Simulation summary

PBEsol predicts that In5P2As3 [C2] has a compression modulus of 59 GPa.

PBEsol predicts that Ca2Nb4IrPt3 [Amm2] has a compression modulus of 127 GPa.